[DFT-PBE] rhombohedral NiCu4Al2 (R3m, rhombohedral), +2.25% biaxial strain in the (0001) plane: unit-cell parameter a = 2.743 Å, cell length c = 42.29 Å, ρ = 6.632 g cm⁻³, average nearest-neighbor distance = 2.540 Å, minimum distance from Ni to its nearest neighbors = 2.456 Å, maximum first-shell Ni–neighbour separation r_max = 2.743 Å
[DFT-PBEsol] tetragonal NbP (I4_1md, tetragonal), +0.5% biaxial strain in the (100) plane: cell length c = 11.34 Å, ρ = 6.583 g cm⁻³, average nearest-neighbor distance = 2.522 Å, minimum distance from Nb to its nearest neighbors = 2.520 Å, maximum first-shell Nb–neighbour separation r_max = 2.527 Å, relative change in the (100) interplanar spacing = -0.424 %; vs experiment: unstrained NbP (tetragonal, I41md): density 6.5 g/cm³ (298 K); unstrained NbP (β, NbAs type, I41md): a = 3.334, c = 11.378 Å
[r2SCAN+rVV10] tetragonal CoNiAl2 (P4/mmm, tetragonal), +3% biaxial strain in the (001) plane: DOS within ~0.2 eV of EF = 0.349 states/eV per atom, mean magnitude of the group velocity on the Fermi surface = 6.457 10⁵ m/s, spin polarization near the Fermi level = 26.30 %, largest on-site spin moment = 0.763 μB
[SevenNet-0 (machine-learned potential)] monoclinic Cd10SSe9 (Cm, monoclinic), +4.5% shear strain between [010] and [100]: E_strained − E_unstrained = 2.791 meV atom⁻¹, shear stress τ = 0.667 GPa
[DFT-PBE] orthorhombic Sr2InMnO5F (Pmmm, orthorhombic) (remark: not the ground state; doubtful): DOS within ~0.2 eV of EF = 0.150 states/eV per atom, spin polarization near the Fermi level = 92.78 %
[DFT-PBE] orthorhombic CoPtPdRu (Pmmm, orthorhombic), on the lattice of CoPtPdNi: magnetic moment per atom = 0.6 μB per atom
[optB88-vdW] orthorhombic Ni4TiZrSi4 (Cmmm, orthorhombic): DOS within ~0.2 eV of EF = 0.685 states/eV per atom
[DFT-PBEsol] GeSi2O6 (C222), -1.5% biaxial strain in the (001) plane: maximum first-shell O–neighbour separation r_max = 1.728 Å, relative change in the (001) interplanar spacing = 1.842 %
[DFT-PBEsol] rhombohedral TlInNP (R3m, rhombohedral), at 6 GPa: electronic density of states at the Fermi level N(EF) = 0.189 states/eV per atom
[Stillinger-Weber (force field)] trigonal Hg6SeS2Te3 (P31m, trigonal), -2.25% biaxial strain in the (10-10) plane: E_strained − E_unstrained = 6.668 meV atom⁻¹, ⟨σ∥⟩ (tension positive) = -1.629 GPa
[MACE-MPA-0 (machine-learned potential)] tetragonal La2FeSiO6 (P4/mmm, tetragonal): Voigt–Reuss–Hill shear modulus = 62.42 GPa, E_VRH = 167.0 GPa, C11 = 271.3 GPa, C12 = 120.6 GPa, C13 = 121.8 GPa, C33 = 274.5 GPa
[PBE+D3] Sb2Te3, freestanding sheet: ionization potential (IP) = 4.9 eV